DFT results

| compound | case | theory | remark | result |
|---|---|---|---|---|
| Si(100)-(2×1), with one NH2 and one H on each dimer, and every NH2 on the same side of the row | O atom (bonded to 2 Si of the surface) of reacted H2O2 (split into H2O (with no bond to the surface) and O (on Si)), coverage 0.85 per nm² | r2SCAN ΔSCF on r2SCAN+rVV10 geometries | other products may be lower | BE(O 1s) relative to E<sub>vac</sub> of the surface prior to adsorption (single-line experimental calibration) 535.52 eV |
| α-cristobalite SiO<sub>2</sub>(101) surface with 4.9 single silanol groups per nm² | surface O atom (bonded to Si, and to Si of the adsorbate; level with the adsorbate-free surface's top heavy atom) beside the adsorbed product of the step O-H* + SiMe3(NC4H8) → O-SiMe2(NC4H8)* + CH4, surface concentration Γ = 0.61 nm⁻² | PBEsol ΔSCF on r2SCAN+rVV10 geometries | its lab check passed, but had no case like this; the product may have lower forms | BE(O 1s) relative to E<sub>vac</sub> of the surface prior to adsorption (single-line experimental calibration) 537.65 eV; O 1s CLS relative to the substrate component -0.29 eV |
| hydroxylated (-111) face of monoclinic-phase HfO<sub>2</sub> bearing 2.3 terminal and 2.3 bridging OH groups per square nanometer | surface O atom (bonded to 3 Hf, and to Si of the adsorbate; 1.0 Å below the adsorbate-free surface's top heavy atom) beside intact adsorbed Si(nPr)(OMe)3, surface concentration Γ = 0.76 nm⁻² | HSE06 ΔSCF on r2SCAN+rVV10 geometries | its lab check passed, but had no case like this | BE(O 1s) relative to E<sub>vac</sub> of the surface prior to adsorption (single-line experimental calibration) 535.95 eV; O 1s CLS relative to the substrate component 0.75 eV |
| clean α-Al<sub>2</sub>O<sub>3</sub>(0001) | surface O atom (bonded to 3 Al, and to Mg of the adsorbate; 0.1 Å below the adsorbate-free surface's top heavy atom; one of 3 alike) beside intact adsorbed MgCp2, surface concentration Γ = 0.73 nm⁻² | HSE06 ΔSCF on r2SCAN+rVV10 geometries | its lab check passed, but had no case like this; partly dissociated, with a bond stretched by over 18% | BE(O 1s) relative to E<sub>vac</sub> of the surface prior to adsorption (single-line experimental calibration) 535.48 eV; O 1s CLS relative to the substrate component 0.25 eV |
| TiN(111) with a complete O monolayer at the would-be N positions and 1/3 ML of H bound to O | O atom (bonded to H and C; accepting an H bond from O, donating an H bond to O) of intact adsorbed hexafluoroacetylacetone (enol), surface concentration Γ = 1.08 nm⁻² | PBEsol ΔSCF on r2SCAN+rVV10 geometries | its lab check passed, but had no case like this; an idealized termination; a bond of the surface opens | O 1s BE (vs. E<sub>F</sub>, one-point calibration to experiment) 533.50 eV |
| hydroxylated anatase TiO<sub>2</sub>(001) at a terminal OH coverage of 4.7 nm⁻² | surface O atom (bonded to Ti, and to Mo of the adsorbate; 0.3 Å above the adsorbate-free surface's top heavy atom) beside the adsorbed product of the step O-H* + MoO2Cl2 → O-MoO2Cl* + HCl, surface concentration Γ = 0.78 nm⁻² | r2SCAN ΔSCF on r2SCAN+rVV10 geometries | its lab check passed, but had no case like this; the real surface's full reconstruction is left out; the product may have lower forms | BE(O 1s) relative to E<sub>vac</sub> of the surface prior to adsorption (single-line experimental calibration) 536.16 eV; O 1s CLS relative to the substrate component 0.50 eV; initial-state contribution to the substrate-referenced oxygen 1s binding-energy shift 0.28 eV; ΔBE_final(O 1s) vs. substrate peak 0.22 eV |
| p(2×2)-O/Ir(111) (0.25 ML, fcc hollow) | O atom (in C2H5O; bonded to C, and to Ir of the surface) of reacted Si(OEt)4 (split into C6H15O3Si (on Ir and O) and C2H5O (on Ir)), surface concentration Γ = 0.98 nm⁻² | PBEsol ΔSCF on r2SCAN+rVV10 geometries | its lab check passed, but had no case like this; other products may be lower | O 1s BE (vs. E<sub>F</sub>, one-point calibration to experiment) 529.85 eV |
| Al2O3 on Ge(001) | mean line of the regular O atoms inside the amorphous Al2O3 in a stack | HSE06 ΔSCF | one small model of the interface | binding energy of the oxygen 1s core level with respect to the top of the germanium valence band, calibrated on one measured line 530.68 eV |
| clean amorphous InGaZnO<sub>4</sub> surface | surface O atom (bonded to Ga, and to Si of the adsorbate; 0.2 Å below the adsorbate-free surface's top heavy atom) beside reacted SiCl4 (split into Cl3Si (on O and Zn) and Cl (on Ga)), surface concentration Γ = 0.86 nm⁻² | PBEsol ΔSCF on r2SCAN+rVV10 geometries | its lab check passed, but had no case like this; one small patch, and a learned potential made the glass; other products may be lower | BE(O 1s) relative to E<sub>vac</sub> of the surface prior to adsorption (single-line experimental calibration) 537.35 eV; O 1s CLS relative to the substrate component 1.26 eV |
| hydroxylated MgO(111) substrate with 13.1 × 10¹⁴ bridging OH groups/cm² | surface O atom (bonded to H and 3 Mg, and to Al of the adsorbate; donating an H bond to O; 0.3 Å above the adsorbate-free surface's top heavy atom) beside intact adsorbed AlMe3, surface concentration Γ = 1.09 nm⁻² | r2SCAN ΔSCF on r2SCAN+rVV10 geometries | its lab check passed, but had no case like this | BE(O 1s) relative to E<sub>vac</sub> of the surface prior to adsorption (single-line experimental calibration) 534.81 eV; O 1s CLS relative to the substrate component 2.58 eV; initial-state contribution to the substrate-referenced oxygen 1s binding-energy shift 2.17 eV; ΔBE_final(O 1s) vs. substrate peak 0.41 eV |
| (0001) face of ruthenium with 25% of its hcp hollows filled by oxygen in a 2×2 superstructure | O atom (bonded to H and C, and to Ru of the surface; donating an H bond to O) of intact adsorbed MeOH, surface concentration Γ = 0.99 nm⁻² | PBEsol ΔSCF on r2SCAN+rVV10 geometries | - | O 1s BE (vs. E<sub>F</sub>, one-point calibration to experiment) 533.22 eV |
| metal-insulator-metal stack of monoclinic (010) HfO<sub>2</sub> with (001) TiN electrodes and an additional oxygen dose of 7.5 × 10¹⁴ atoms/cm² | O atom (bonded to 2 Ti at 1.76 to 2.13 Å and 1 Hf at 2.09 Å; 3.1 Å from the defect's centre; 2.0 Å into the monoclinic HfO2(010) from the electrode's outer plane) at Si on Hf's site (3.4 Å into the monoclinic HfO2(010) from the electrode's outer plane) in a stack | r2SCAN ΔSCF | atoms' shifts narrowly missed their lab check; one small model of the interface; the oxide's binding energies are probably too high | O 1s BE (vs. E<sub>F</sub>, calibrated to one measured line) 529.83 eV |
| 4H-SiC(0001):OH (all top Si atoms singly terminated) | surface O atom (bonded to Si, and to Zr of the adsorbate; 0.1 Å above the adsorbate-free surface's top heavy atom) beside reacted Zr(NMe2)4 (turned into C8H26N4Zr (with H2 from the slab, on O)), surface concentration Γ = 1.02 nm⁻² | PBEsol ΔSCF on r2SCAN+rVV10 geometries | its lab check passed, but had no case like this; an idealized termination; other products may be lower | BE(O 1s) relative to E<sub>vac</sub> of the surface prior to adsorption (single-line experimental calibration) 535.05 eV |